Simulation summary

rev-vdW-DF2 gives CH2CHCHC adsorbed on Si-terminated TiSi(210) (axes b < c < a) (remark: this method missed its lab check) a ΔEf [CH4(g)/H2(g) reference] of 4.09 eV.
HISS predicts that an N vacancy near the interface of SiO2 on Si3N4 (6.2 Å into the amorphous Si3N4 from interface 2, at a site bonded to 3 Si, Fermi level at the VBM of amorphous Si3N4, against N2 molecules) (remark: one site in one model; not checked against measurements) has a formation energy, charge state +2 of 1.06 eV, a formation energy, charge state 0 of 4.31 eV, a formation energy, charge state -1 of 7.70 eV, a formation energy, charge state -2 of 11.58 eV and a formation energy, charge state -3 of 15.51 eV.
RPBE//rev-vdW-DF2 gives Al(N(CH3)2)(acac) adsorbed on Al/Co-terminated CoAl(110) (acac: acetylacetonate) (remark: the same calculation in rev-vdW-DF2 missed its lab check) a ΔE_form, energy zero set by solid Al and CH4, H2O, NH3 and H2 gases of 5.78 eV.
r²SCAN+rVV10//rev-vdW-DF2 predicts that RhCl on O/Rh(211) at an O precoverage of 7.5 atoms/nm² (periodic surface cell of 1.07 square nanometres) (remark: the same calculation in rev-vdW-DF2 missed its lab check on clean surfaces; the layer rearranges into a higher form than its reference, and a lower one may exist; the slab's lower magnetic state isn't used) has a ΔEf (vs. Rh(s), HCl(g), H2(g)) of -0.64 eV and an adsorption energy relative to that on the clean surface (positive = destabilized) of 0.74 eV.
rev-vdW-DF2 predicts that SiClN(C(CH3)(NCH3))(CH3) adsorbed on Ru/Si-terminated CsCl-type RuSi(110) (remark: this method missed its lab check) has a formation energy relative to CH4(g), NH3(g), SiH4(g), HCl(g) and H2(g) of 1.30 eV.
DFT (r2SCAN) gives a substitutional fluorine impurity (F_O) in amorphous Ga2O3 (O site originally coordinated by three Ga at 1.79, 1.86 and 1.98 Å, Fermi level at the CBM, relative to ½F2 and ½O2) (remark: a learned potential made the glass; not checked against measurements; one site in one model) a formation energy of the defect in the +1 charge state of 0.05 eV.
RPBE//rev-vdW-DF2 predicts that Ta(CH3O)3 on Al-terminated Al3Ta(110) (remark: the same calculation in rev-vdW-DF2 missed its lab check) has an E_f (vs. Ta(s), CH4(g), H2O(g), H2(g)) of 1.64 eV.
rev-vdW-DF2 predicts that SiH2Cl adsorbed on Ni-terminated δ-Ni2Si(100) (axes b < a < c) (remark: this method missed its lab check) has an energy of formation from SiH4(g), HCl(g) and H2(g) of -2.70 eV.